## CaY2Au2CuIn3(110) in Amm2, 5.4 Å film
DFT-PBEsol results
remark: doubtful
DOS near E_F (about ±0.2 eV): 0.756 states/eV per atom

## Sc4RhPd3(110) in P4/mmm, 9.1 Å film
DFT-HSE06 results
DOS near E_F (about ±0.2 eV): 0.464 states/eV per atom

## SrPd2Sb(100) in Pnma, 11.6 Å film
TM results
DOS near E_F (about ±0.2 eV): 0.563 states/eV per atom

## NbNiAl2(110) in P4/mmm, 4.0 Å film
DFT-PBEsol results
remark: doubtful
DOS near E_F (about ±0.2 eV): 0.534 states/eV per atom

## Ni3AgSn2Bi(010) in Cm, 4.2 Å film
DFT (LDA) results
DOS near E_F (about ±0.2 eV): 0.904 states/eV per atom

## Fe2Co2Pd in I4/mmm
DFT-PBEsol results
DOS near E_F (about ±0.2 eV): 0.814 states/eV per atom
spin polarization ratio near the Fermi energy: -44.71 %
polycrystalline shear modulus in the Voigt-Reuss-Hill approximation: 86.39 GPa
modulus of elasticity (Hill average): 227.8 GPa
single-crystal elastic constant C11: 287.4 GPa
single-crystal elastic constant C12: 145.6 GPa

## Sr4Sb2N(100) in I4/mmm, 5.0 Å film
DFT-PBEsol results
remark: doubtful
DOS near E_F (about ±0.2 eV): 0.938 states/eV per atom

## Mn2Ga2Si in P-3m1
DFT-r2SCAN results
DOS near E_F (about ±0.2 eV): 0.469 states/eV per atom
spin polarization ratio near the Fermi energy: -42.79 %
largest on-site spin moment: 2.584 μB

## Pd7CuP2 in I4/mmm, (100) surface, 7.8 Å film
DFT-HSE06 results
DOS near E_F (about ±0.2 eV): 0.369 states/eV per atom

## Ru2RhAl3 in P-3m1, (10-10) surface, 10.9 Å film
WC results
DOS near E_F (about ±0.2 eV): 0.616 states/eV per atom

## lanthanum monoxide (LaO), slab model of the (110) surface, about 10 Å thick, with Lu for the outermost La
DFT-PBEsol results
DOS near E_F (about ±0.2 eV): 0.687 states/eV per atom

## ScZr2In3(100) in Cmmm, 4.4 Å film
DFT-PBEsol results
DOS near E_F (about ±0.2 eV): 1.887 states/eV per atom